{"compound": "Al2Ga2P3As", "space_group": "Amm2", "method": "DFT-PBEsol", "remark": "doubtful: the result may have an error that comes from the set-up or the analysis", "mean electron effective mass [electron masses]": 0.39}
{"compound": "GeSi3O8", "space_group": "C2", "system": "+2.4% biaxial strain in the (001) plane", "method": "DFT-PBEsol", "hole mass (harmonic mean over directions) [m_e]": 2.279, "energy relative to the unstrained cell [meV/atom]": 1.722, "mean in-plane stress, positive in tension [GPa]": 1.120}
{"compound": "marcasite-type RuP2", "space_group": "Pnnm", "method": "DFT-HSE06", "calculated smallest direct gap [eV]": 1.757}
{"compound": "Pb3Ta2O8", "space_group": "C2", "method": "PBE+U", "remark": "doubtful: it relaxed to a cell whose proportions differ from the given one's by over 8%", "calculated band gap [eV]": 3.0}
{"compound": "defect chalcopyrite cadmium gallium telluride", "space_group": "I-4", "system": "+3.6% biaxial strain in the (001) plane", "method": "RPBE", "calculated band gap [eV]": 1.3}
{"compound": "Ga3P2As", "space_group": "P3m1", "system": "+5.4% shear strain between [1-100] and [0001]", "method": "GLLB-SC", "calculated smallest direct gap [eV]": 1.877}
{"compound": "ReVS4", "system": "isolated sheet, +1% biaxial strain in its plane", "method": "DFT-PBEsol", "calculated band gap [eV]": 1.1}
{"compound": "Ba2AsTaO6", "space_group": "P4/mmm", "method": "MS2", "remark": "doubtful: it includes the strain energy of another functional's geometry", "formation energy [eV per atom]": -2.6}